Calculated properties

optB88-vdW gives a Ge1 Ti2(100) slab (space group P4/nmm) (11.0 Å slab) a WF of 3.96 eV.

MGGAC predicts that an ordered Ga₀.₄Al₀.₆(10-11) slab (space group R-3m) (5.0 Å slab) has a WF of 3.92 eV.